Calculated properties

DFT-r2SCAN predicts that an ordered alloy with Se on 1 of 16 Ru sites in Ru in P63/mmc (neutral Ru15Se cell of symmetry Pm, in tension along [0001], other stresses relaxed) (remark: run without spin, though a magnetic state lies lower at the highest stress; the cell distorts with no load, and only one orientation of that was followed) has a tensile stress (true) at 1% extension of 4.12 GPa, a tensile stress (true) at 2.5% extension of 10.2 GPa, a tensile stress (true) at 5% extension of 19.1 GPa, a tensile stress (true) at 7.5% extension of 25.6 GPa, a tensile stress (true) at 8.8% extension of 27.7 GPa and a tensile stress (true) at 10% extension of 28.5 GPa.